Formula & System & Method & Remark & Result \\
\hline
anatase TiO2 with 2 Sc for Ti and 1 Mo for Ti in 8 formula units & lowest arrangement found, stress-free, space group Cm, the ideal anatase cell's axes a ≤ b, single domain at 0 K and fixed strain & LDA & the same calculation in r2SCAN+rVV10 missed its lab check & large-signal εr (E ∥ a, ±1 MV/cm) 60.9; a-axis polarisation induced by a field of 1 MV/cm 5.30 μC cm⁻²; energy-storage density W at E = 1 MV/cm (E ∥ a) 2.50 J/cm³ \\
PbTiO3 crystallized in a perovskite lattice & (001) film at +3% biaxial strain, space group Amm2, pseudocubic axes a ≤ b, single domain at 0 K and fixed strain & LDA & the same calculation in r2SCAN+rVV10 missed its lab check; functionals give different space groups; the cell is polar, so this may be a frozen ferroelectric's response & out-of-plane differential permittivity averaged over fields from −1 to +1 MV/cm 113; induced polarization along the film normal at E = 1 MV/cm 9.89 μC cm⁻²; energy stored per unit volume at a through-thickness field of 1 MV/cm 4.91 J/cm³ \\
MgO:Be (rock salt, 1 Be_Mg in 16 f.u.) & (001) film at +2% biaxial strain, space group Cm, pseudocubic axes a ≤ b, single domain at 0 K and fixed strain & PBEsol & not checked against measurements; r2SCAN+rVV10 misses the rise in permittivity seen in real (Be,Mg)O films & out-of-plane differential permittivity averaged over fields from −1 to +1 MV/cm 9.10; induced out-of-plane polarisation at a field of 1 MV/cm, in the stiffer sense 0.71 μC cm⁻²; energy density ∫E dP on charging to 1 MV/cm in the stiffer of the two out-of-plane directions 0.36 J/cm³ \\
rutile-type TiO2 with 1 substitutional Al on the Ti sublattice and 1 interstitial H per 8-formula-unit cell & lowest-energy ordering found, stress-free lattice, symmetry P1, ideal rutile axes chosen so that a ≤ b, single domain, mechanically clamped response at 0 K & r2SCAN+rVV10 with PBEsol's Born charges and ε∞ & this method missed its lab check; undoped rutile TiO2 comes out much too soft & dielectric constant along c between fields of ±1 MV/cm 118; electric polarisation induced by a 1 MV/cm field in the less polarisable sense of the c axis 10.21 μC cm⁻²; U_stored (1 MV/cm, E ∥ c, stiffer polarity) 4.89 J/cm³; ΔPc at 1 MV/cm (E ∥ c, softer sense) 10.56 μC cm⁻²; stored energy density at 1 MV/cm along c (softer field polarity) 5.13 J/cm³ \\
CaHfO3 crystallized in a perovskite lattice & epitaxial (001) film at -1% misfit strain, P21/m symmetry, apc ≤ bpc, single-domain state at 0 K, strain held fixed & LDA & not checked against measurements & out-of-plane differential permittivity averaged over fields from −1 to +1 MV/cm 25.6; induced polarization along the film normal at E = 1 MV/cm 2.18 μC cm⁻²; energy stored per unit volume at a through-thickness field of 1 MV/cm 1.09 J/cm³ \\
rutile TiO2 with 1 Ti replaced by Sr and 2 O by F in a supercell of 8 formula units & lowest-energy ordering found, stress-free Imm2 structure, ideal rutile setting with a ≤ b, clamped single-domain response at 0 K & LDA & the same calculation in r2SCAN+rVV10 missed its lab check; undoped rutile TiO2 comes out much too soft & effective dielectric constant along the b axis over a ±1 MV/cm field range 33.4; b-axis induced polarization at E = 1 MV/cm (stiffer bias polarity) 2.84 μC cm⁻²; energy-storage density W at E = 1 MV/cm (E ∥ b, stiffer polarity) 1.41 J/cm³; P_ind along b at 1 MV/cm (softer field polarity) 2.90 μC cm⁻²; stored energy density ∫E dP from 0 to 1 MV/cm along b, on the softer side of the P–E curve 1.44 J/cm³ \\
perovskite SrTiO3:Hf (2 Hf_Ti per 8 f.u.) & one quasi-random cell, stress-free, space group Cc, pseudocubic axes a ≤ b ≤ c, single domain at 0 K and fixed strain & r2SCAN+rVV10 with PBEsol's Born charges and ε∞ & this method missed its lab check; functionals give different space groups; seems to include a switch that may be irreversible; the cell is polar, so this may be a frozen ferroelectric's response; omits the quantum motion that keeps real SrTiO3 non-polar & effective dielectric constant along the b axis over a ±1 MV/cm field range 150; b-axis induced polarization at E = 1 MV/cm (stiffer bias polarity) 9.25 μC cm⁻²; energy-storage density W at E = 1 MV/cm (E ∥ b, stiffer polarity) 3.57 J/cm³; P_ind along b at 1 MV/cm (softer field polarity) 17.16 μC cm⁻²; stored energy density ∫E dP from 0 to 1 MV/cm along b, on the softer side of the P–E curve 3.79 J/cm³ \\
Ruddlesden-Popper Sr3Ti2O7 supercell (2 f.u.) in which Pb replaces 2 of the Sr atoms & lowest arrangement found, stress-free, space group P-1, the ideal Ruddlesden-Popper cell's axes a ≤ b, single domain at 0 K and fixed strain & r2SCAN+rVV10 with PBEsol's Born charges and ε∞ & this method missed its lab check & large-signal εr (E ∥ a, ±1 MV/cm) 120; a-axis polarisation induced by a field of 1 MV/cm 10.58 μC cm⁻²; energy-storage density W at E = 1 MV/cm (E ∥ a) 4.84 J/cm³ \\